According to r2SCAN, O at an interstitial site paired with Au on a lattice site (Oᵢ–Au_Si) in diamond cubic Si (space group Fd3̄m) (charge state +1) (remark: such values missed their lab check; one k-point can split like atoms by about 0.3 eV; the frozen core may make Si's shifts 10 to 20% too large) has an initial-state Si 2p binding-energy shift from the perfect crystal (one atom 1.5 Å from the defect's centre) of 1.02 eV, an initial-state Si 2p binding-energy shift from the perfect crystal (mean over 2 atoms 2.9 Å from the defect's centre, the lower in value of 2 sorts there) of 0.47 eV, an initial-state Si 2p binding-energy shift from the perfect crystal (one atom 2.9 Å from the defect's centre, the higher in value of 2 sorts there) of 0.65 eV, an initial-state Si 2p binding-energy shift from the perfect crystal (mean over 2 atoms 3.3 Å from the defect's centre) of 0.14 eV, an initial-state Si 2p binding-energy shift from the perfect crystal (one atom 3.4 Å from the defect's centre) of 0.51 eV and an initial-state Si 2p binding-energy shift from the perfect crystal (mean over 2 atoms 3.8 Å from the defect's centre) of 0.04 eV.